DFT results

We ran r2SCAN on PdCs2I6 in I4/mmm (+1% equibiaxial strain in (001)) (remark: doubtful) and found that its harmonic average of the effective mass of holes over crystal directions is 1.055 mₑ.
When HgCd2BeS4 in Pm is calculated with revPBE, the harmonic average of the effective mass of holes over crystal directions is 0.358 mₑ.
We ran r2SCAN on ordered Sn0.75Si0.25O2 in C2 (lattice parameters set to SiGe3O8 values) and found that its harmonic average of the effective mass of holes over crystal directions is 2.748 mₑ.
When GaP in R-3m (-0.8% equibiaxial strain in (10-10)) is calculated with PBE, the harmonic average of the effective mass of holes over crystal directions is 0.215 mₑ, the elastic strain energy is 1.538 meV atom⁻¹ and the avg. in-plane stress (+ = tension) is -1.353 GPa. Experimentally, unstrained GaP (sphalerite, F-43m) has a hole mass of 0.67 m_e.
We ran r2SCAN+rVV10 on TaBiSn2O6 in Amm2 (remark: doubtful) and found that its harmonic average of the effective mass of holes over crystal directions is 0.720 mₑ.
When a 2D sheet of Ga5InTe6 (in-plane εxx = εyy = +2.4%) is calculated with PBEsol+D3(BJ), the harmonic average of the effective mass of holes over crystal directions is 0.488 mₑ.
When ordered Mg0.5Zn0.5SiO3 in C2/c is calculated with rSCAN (remark: doubtful), the harmonic average of the effective mass of holes over crystal directions is 4.920 mₑ.
When In6TeO12 in R-3 is calculated with PBEsol+U (remark: doubtful), the harmonic average of the effective mass of holes over crystal directions is 1.591 mₑ.
We ran r2SCAN on delafossite CuYO2 in R-3m (remark: doubtful) and found that its harmonic average of the effective mass of holes over crystal directions is 3.050 mₑ.
When SnTiMg2O6 in R3 is calculated with LDA+U, the harmonic average of the effective mass of holes over crystal directions is 1.792 mₑ.
When YSc2In3N6 in P3m1 (+2% biaxial strain in the (0001) plane) is calculated with PBEsol, the harmonic average of the effective mass of holes over crystal directions is 0.657 mₑ, the elastic strain energy is 12.10 meV atom⁻¹ and the avg. in-plane stress (+ = tension) is 7.704 GPa.
We ran optB88-vdW on SnTiSr2O6 in I4/m (-1.5% equibiaxial strain in (100)) (remark: doubtful) and found that its harmonic average of the effective mass of holes over crystal directions is 1.767 mₑ.
When Cu2InGaO4 in P-3m1 is calculated with SCAN (remark: doubtful), the harmonic average of the effective mass of holes over crystal directions is 2.997 mₑ.
When InSc6YN8 in C2/m is calculated with LDA (remark: doubtful: the gap is so narrow that the bands may be inverted), the harmonic average of the effective mass of holes over crystal directions is 0.378 mₑ.
We ran PBE on AlIn2Cu3O6 in C2/m (under an applied pressure of 6 GPa) (remark: doubtful) and found that its harmonic average of the effective mass of holes over crystal directions is 3.476 mₑ.
We ran rVV10 on Al6P4SbAs in Cm (remark: doubtful) and found that its harmonic average of the effective mass of holes over crystal directions is 0.467 mₑ.
We ran PBE+D3(BJ) on high quartz (SiO2) (remark: doubtful) and found that its harmonic average of the effective mass of holes over crystal directions is 2.814 mₑ.
We ran PBE+D2 on Na2HCl in R-3m and found that its harmonic average of the effective mass of holes over crystal directions is 2.340 mₑ.
When cubic ZrSrO3 is calculated with PBE (remark: doubtful), the harmonic average of the effective mass of holes over crystal directions is 1.295 mₑ.
When Zr2HfCa3O9 in Cmmm is calculated with LDA (remark: doubtful), the harmonic average of the effective mass of holes over crystal directions is 1.317 mₑ.
We ran PBEsol on YScTaNbO8 in P2 and found that its harmonic average of the effective mass of holes over crystal directions is 1.918 mₑ.
When CaCO3 in Pnma (+2.4% biaxial strain parallel to (001), zero out-of-plane strain) is calculated with PBE (remark: doubtful), the harmonic average of the effective mass of holes over crystal directions is 3.126 mₑ.
When MgCd2Zn2S5 in R3m (at 6 GPa) is calculated with PBE, the harmonic average of the effective mass of holes over crystal directions is 0.490 mₑ.
When MoSSe in P6_3mc (uniaxial [1-100] strain of +0.8%) is calculated with PBE+D3(BJ), the harmonic average of the effective mass of holes over crystal directions is 0.779 mₑ, the elastic strain energy is 0.641 meV atom⁻¹ and the applied uniaxial stress (σ > 0 for tension) is 1.533 GPa.